{"compound": "manganese substituted for nickel at the (110) twin boundary in MnP-structured NiSi", "system": "most open Ni substitutional site, solute coverage 1/0.68 nm⁻²", "method": "r2SCAN", "remark": "not checked against measurements", "segregation energy from a substitutional site in bulk NiSi (negative if bound) [eV]": -0.04}
{"compound": "a-Ga₂O₃", "system": "Ga atom (bonded to 5 O; 2.77 Å from the defect) at interstitial H (charge +1; as a hydroxyl; nearest metals Ga at 2.3 Å, Ga at 2.4 Å, Ga at 2.4 Å, Ga at 2.8 Å and Ga at 3.0 Å)", "method": "r2SCAN", "remark": "such values missed their lab check; a learned potential made the glass", "quadrupole coupling C_Q of ⁷¹Ga [MHz]": -12.7, "field-gradient asymmetry η": 0.53}
{"compound": "Si dangling bond (backed by two N and one O) near the interface of SiO2 on Si3N4", "system": "a-Si₃N₄ side of interface 2, d = 0.7 Å", "method": "r2SCAN", "remark": "one site in one model; its depth differs with its charge; the same calculation in HSE06 missed its lab check", "effective correlation energy U (charge 0) [eV]": 0.49}
{"compound": "CuAl₂ (θ phase) (211) twin boundary with Mg on Cu sites", "system": "area per solute atom of 0.74 nm²", "method": "RPBE", "remark": "not checked against measurements; a lower, rearranged form isn't counted", "Rice-Wang change in the work of separation per solute atom (negative if embrittling) (solute at its most stable site on either fracture surface) [eV]": -0.62}
{"compound": "model native oxide of Mo: a-MoO₃, 4.1 OH nm⁻²", "system": "reaction pyridine → C5H5N(H)* (in which the surface's O-H bond parts, with what it took from the surface in brackets), surface cell area 1.46 nm², p = 10 Pa", "method": "transition-state theory on rev-vdW-DF2//r²SCAN+rVV10", "remark": "this method missed its lab check on sticking probabilities; no saddle was found; one patch of a glass that a learned potential made; other bonds change too; the product can fall back, so it assumes a further step that takes 1 s", "log10 of the net rate per site in s⁻¹, ignoring competing reactions (150 °C)": 4.4, "log10 of the net rate per site in s⁻¹, ignoring competing reactions (250 °C)": 1.9, "log10 of the net rate per site in s⁻¹, ignoring competing reactions (350 °C)": -0.4, "log10 of the net rate per site in s⁻¹, ignoring competing reactions (450 °C)": -2.0}
{"compound": "HCOO adsorbed on Mo(111)", "system": "cell cross-section 1.2 nm^2", "method": "optB88-vdW//rev-vdW-DF2", "remark": "the surface itself rearranges", "mean formation energy per adsorbate (11.6 per nm², against H2O(g), CH4(g) and H2(g)) [eV]": 0.81}
{"compound": "slab model of the tetragonal HfO₂ (110) surface (P42/nmc, free-standing, 2 cation layers)", "system": "hkl relative to a 3.6 Å × 3.6 Å × 5.2 Å cell, unpassivated, symmetry enforced", "method": "r²SCAN+rVV10", "remark": "not checked against measurements; keeps its phase only while its symmetry is held", "mean bond length in cation layer 1 (counted from the surface, mean of both faces) [Å]": 2.052}
{"compound": "OH-terminated amorphous SiO₂ (4.1 OH nm⁻²)", "system": "reaction OH* + ethanedithiol → C2H5S2* + H2O (ethanedithiol = 1,2-ethanedithiol), simulation cell cross-section 1.45 nm²", "method": "rev-vdW-DF2//r²SCAN+rVV10", "remark": "r2SCAN+rVV10 missed its lab check on barriers; one patch of a glass that a learned potential made; the slab has a lower form", "activation barrier (from the adsorbed state) [eV]": 1.62, "transition-state energy (relative to the separated reactants) [eV]": 0.73}
{"compound": "bond cleavage in Mo(NH₂)Cl* yielding Mo(NH)Cl* and H* on the Mo/N-terminated (001) facet of β-phase Mo₂N", "method": "harmonic transition-state theory on rev-vdW-DF2", "remark": "this method missed its lab check on barriers; the program warned about an electronic state", "log10 of the forward rate constant in s⁻¹ (200 °C)": 3.1, "log10 of the forward rate constant in s⁻¹ (300 °C)": 4.9, "log10 of the forward rate constant in s⁻¹ (400 °C)": 6.2}
{"compound": "H-covered pseudomorphic Si₀.₇₅Ge₀.₂₅(001)-2×1 with the in-plane lattice of Si, film strain −1.0%", "system": "reaction GeH4(g) + H* → GeH3* + H2(g) (exchange with a surface group; the molecule's Ge atom gives one of its own H atoms to the leaving group, and takes the surface's) at a surface Si atom, periodic surface cell, 2.36 nm²", "method": "transition-state theory on HSE06-D3(BJ)//r²SCAN+rVV10", "remark": "not checked against measurements; a higher saddle may lie on the way; one random arrangement of the alloy; other bonds change too", "log10 of the rate of crossing the barrier in s⁻¹ (from the gas at 1 Torr, per free site, 400 °C)": -9.4, "log10 of the rate of crossing the barrier in s⁻¹ (from the gas at 1 Torr, per free site, 600 °C)": -6.1, "log10 of the rate of crossing the barrier in s⁻¹ (from the gas at 1 Torr, per free site, 800 °C)": -4.0, "log10 of the rate of crossing the barrier in s⁻¹ (from the gas at 1 Torr, per free site, 1000 °C)": -2.5, "log10 of the rate constant of crossing the barrier in s⁻¹ (from the adsorbed state, 400 °C)": -2.2, "log10 of the rate constant of crossing the barrier in s⁻¹ (from the adsorbed state, 600 °C)": 1.4}
{"compound": "Si_3≡C• defect near the interface of SiO₂ on the polar faces of 4H-SiC", "system": "0.8 Å into the 4H-SiC from interface 2, the C face, (000-1), of 4H-SiC against SiO2, total charge 0, reaction: C• + NH3 → C-NH2 + H", "method": "LC-ωPBE + transition-state theory with a kT/h prefactor", "remark": "one path at one site in one model; not checked against measurements", "log10 of the zero-point-corrected forward rate per second (at 125 °C)": -29.4, "log10 of the zero-point-corrected forward rate per second (at 400 °C)": -11.9, "log10 of the zero-point-corrected reverse rate per second (at 125 °C)": -5.1, "log10 of the zero-point-corrected reverse rate per second (at 400 °C)": 2.5}
{"compound": "aqueous Si–C bond cleavage by H2O, assisted by NH₃, in the low-k organosilicate model cluster SiF₃-CH₃", "system": "3 additional explicit water molecules, 1 M etchant, associative mechanism", "method": "r²SCAN-D4/SMD//B3LYP-D4", "remark": "this method missed its lab check", "Gibbs energy of the reactant complex relative to the separated reactants (25 °C) [kJ/mol]": 27.2, "Gibbs energy of the first transition state relative to the separated reactants (Si-O forms and H transfer, 25 °C) [kJ/mol]": 34.2, "Gibbs energy of the intermediate relative to the separated reactants (adduct, 25 °C) [kJ/mol]": -16.0, "Gibbs energy of the second transition state relative to the separated reactants (Si-O forms, Si-C breaks and H transfer, 25 °C) [kJ/mol]": 115.1, "Gibbs energy of the product complex relative to the separated reactants (25 °C) [kJ/mol]": -119.9}
{"compound": "exchange reaction InF₃(g) + AlH(CH₃)₂(g) → InHF₂(g) + Al(CH₃)₂F(g)", "method": "ωB97X-D3(BJ)", "In-F distance (reacting bond in the first reactant) [Å]": 1.92, "In-F Mayer bond order (reacting bond in the first reactant)": 0.91, "Hirshfeld charge on the In in the first reactant [e]": 0.99, "Al-H distance (reacting bond in the second reactant) [Å]": 1.59, "Al-H Mayer bond order (reacting bond in the second reactant)": 0.94, "Hirshfeld charge on the Al in the second reactant [e]": 0.55}
{"compound": "Sr-substituted polar orthorhombic HfO₂ with Sr on 3.12% of cation sites and 1.56% of the O sites vacant to compensate it", "system": "zero external stress, random alloy modelled by one Hf₃₁SrO₆₃ SQS", "method": "r²SCAN+rVV10", "mean Born effective charge of Sr [e]": 2.65, "mean Born effective charge of Hf [e]": 5.17, "mean Born effective charge of O [e]": -2.59}
{"compound": "Hf₀.₅Zr₀.₅O₂ with the monoclinic P21/c structure, Ga acceptors on 12.5% of the cation sublattice, O-site vacancies (3.12%) providing charge compensation", "system": "+2% biaxial strain relative to the polar phase's (111) plane, lowest-energy orientation for this phase, one Hf₁₄Zr₁₄Ga₄O₆₂ SQS cell", "method": "r²SCAN+rVV10", "effective coordination number of O": 3.3, "mean bond length of O [Å]": 2.103}
{"compound": "rutile TiO2 with 4 F for O and 1 Ti vacancy in 8 formula units", "system": "lowest arrangement found, stress-free, space group C2/m", "method": "HSE06 on r²SCAN+rVV10 geometries", "remark": "not checked against measurements", "theoretical band gap [eV]": 3.82}